Calculated properties

Formula; Space group; System; Functional; Remark; Result
wurtzite GaN; P63mc; B on Ga's site next to Mn on Ga's site, charge +1, spin 3/2, about C1 symmetry, nucleus: Mn with 4 N at 1.87 to 1.94 Å, part of the defect and with the most spin; hybrid DFT (HSE06); -; "site spin magnetisation (Voronoi-cell integration) 3.165 electrons; PAW-sphere s spin population of the atom 0.024 electrons; atomic p spin population ρp (PAW sphere) 0.022 electrons; d-orbital spin population in the atom's PAW sphere 3.066 electrons"
diamond cubic silicon; Fd-3m, cubic; complex of the Ni interstitial and Zn on a lattice site, charge -1, spin 1/2, about Cs symmetry, nucleus: Si with 1 Ni at 2.32 Å, 3 Si at 2.33 to 2.36 Å and 1 Zn at 2.52 Å, 2.32 Å from the atom with the most spin, mean of 2 alike; PBEsol on HSE06 geometries; -; site spin magnetisation (Voronoi-cell integration) 0.106 electrons
zirconium orthosilicate (ZrSiO4); I4_1/amd, tetragonal; complex of a N atom occupying an O lattice site and a F atom occupying an O lattice site, charge -1, spin 1/2, about Cs symmetry, nucleus: F with 1 Si at 1.67 Å and 2 Zr at 2.26 to 2.57 Å, part of the defect, 2.26 Å from the atom with the most spin; hybrid DFT (HSE06); this charge is never the stable one; "site spin magnetisation (Voronoi-cell integration) 0.040 electrons; atomic p spin population ρp (PAW sphere) 0.004 electrons"
3C-silicon carbide; F-43m, cubic; Cu atom occupying a Si lattice site, 3C polytype, charge 0, spin 3/2, about Td symmetry, nucleus: Si with 4 C at 1.88 to 1.89 Å, 6.17 Å from the atom with the most spin, mean of 12 alike; hybrid DFT (HSE06); -; "site spin magnetisation (Voronoi-cell integration) 0.003 electrons; atomic p spin population ρp (PAW sphere) 0.002 electrons; d-orbital spin population in the atom's PAW sphere 0.001 electrons"
baddeleyite-type hafnia; -; complex of a W atom occupying a Hf lattice site and a Ca atom occupying a Hf lattice site, charge +1, spin 1/2, about C1 symmetry, nucleus: O with 3 Hf at 2.04 to 2.19 Å, 2.8 Å from the atom with the most spin; r2SCAN on HSE06 geometries; this charge is never the stable one; site spin magnetisation (Voronoi-cell integration) 0.054 electrons
zinc-blende SiGe; F-43m, cubic; vanadium interstitial, an ordered alloy, charge +1, spin 2, about Td symmetry, nucleus: V with 4 Si at 2.51 Å and 6 Ge at 2.80 to 2.82 Å, part of the defect and with the most spin; r2SCAN on HSE06 geometries; "the ground state is unsure; a mean over unlike nuclei or directions"; site spin magnetisation (Voronoi-cell integration) 2.709 electrons
baddeleyite (zirconium dioxide); -; Pt atom occupying a Zr lattice site, charge +1, spin 1/2, about C1 symmetry, nucleus: Zr with 7 O at 2.04 to 2.34 Å, 2.34 Å from the atom with the most spin; r2SCAN on HSE06 geometries; -; site spin magnetisation (Voronoi-cell integration) -0.006 electrons
cubic Y2O3; Ia-3; vacancy of O next to a vacancy of Y, charge 0, spin 1/2, on the Y site with 6 O at a mean 2.28 Å, about C1 symmetry, nucleus: Y with 6 O at 2.21 to 2.36 Å, 2.34 Å from the atom with the most spin; PBEsol on HSE06 geometries; this charge is never the stable one; site spin magnetisation (Voronoi-cell integration) -0.008 electrons
hexagonal lanthana; -; complex of an O self-interstitial and an Y atom occupying a La lattice site, charge -1, spin 1/2, about Cs symmetry, nucleus: La with 7 O at 2.35 to 2.73 Å, 3.93 Å from the atom with the most spin; hybrid DFT (HSE06); this charge is never the stable one; "site spin magnetisation (Voronoi-cell integration) 0.008 electrons; PAW-sphere s spin population of the atom 0.001 electrons; atomic p spin population ρp (PAW sphere) 0.004 electrons; d-orbital spin population in the atom's PAW sphere 0.002 electrons; f component of the site's PAW-sphere spin magnetisation 0.001 electrons"
alpha-Al2O3; R-3c; Re on Al's site, charge +2, spin 1, about C1 symmetry, nucleus: Re with 6 O at 1.88 to 2.00 Å, part of the defect and with the most spin; PBEsol on HSE06 geometries; -; site spin magnetisation (Voronoi-cell integration) 1.356 electrons
rutile stannic oxide; -; Co atom occupying a Sn lattice site, charge +1, spin 1, about C2v symmetry, nucleus: Co with 6 O at 1.81 to 1.99 Å, part of the defect and with the most spin; DD-PBE0 on HSE06 geometries; the ground state is unsure; site spin magnetisation (Voronoi-cell integration) 0.992 electrons
α-quartz silicon dioxide; P3_221, trigonal; complex of the Cu interstitial and a Ga atom occupying a Si lattice site, charge -1, spin 1/2, about C1 symmetry, nucleus: Cu with 2 O at 1.96 to 2.29 Å and 1 Si at 2.34 Å, part of the defect and with the most spin; PBEsol on HSE06 geometries; this charge is never the stable one; site spin magnetisation (Voronoi-cell integration) 0.358 electrons
rutile titania; -; Fe atom occupying a Ti lattice site, charge -1, spin 5/2, about D2h symmetry, nucleus: Ti with 6 O at 1.92 to 2.00 Å, 2.96 Å from the atom with the most spin, mean of 2 alike; hybrid DFT (HSE06); -; "site spin magnetisation (Voronoi-cell integration) -0.001 electrons; PAW-sphere s spin population of the atom 0.001 electrons; d-orbital spin population in the atom's PAW sphere -0.002 electrons"
HZO (HfZrO4); Pc, monoclinic; complex of the H interstitial and an Al atom occupying a Zr lattice site, polar orthorhombic phase, Hf and Zr in alternate (001) planes, charge +1, spin 1/2, about C1 symmetry, nucleus: Hf with 7 O at 2.05 to 2.27 Å, 2.11 Å from the atom with the most spin; PBEsol on HSE06 geometries; a lower, rearranged state exists; site spin magnetisation (Voronoi-cell integration) -0.006 electrons
zinc-blende GaAs; F-43m; interstitial Co, charge +1, spin 1, about Td symmetry, nucleus: Ga with 4 As at 2.45 to 2.46 Å, 8.39 Å from the atom with the most spin, mean of 24 alike; r2SCAN on HSE06 geometries; -; site spin magnetisation (Voronoi-cell integration) 0.001 electrons
beta-silicon nitride; -; complex of a vacancy on the N sublattice and a Hf atom occupying a Si lattice site, charge 0, spin 1/2, on the N site with 3 Si at a mean 1.73 Å, about Cs symmetry, nucleus: Hf with 4 N at 2.01 to 2.74 Å, part of the defect and with the most spin; PBEsol on HSE06 geometries; -; site spin magnetisation (Voronoi-cell integration) 0.260 electrons